Simulation summary

Cl at the Σ13 (510)[001] symmetric tilt grain boundary in bcc Mo, most stable interstitial site, one solute atom per 0.76 nm² / r²SCAN (remark: this method missed its lab check) / energy change on moving the solute from a substitutional site in bulk Mo to the segregation site -2.33 eV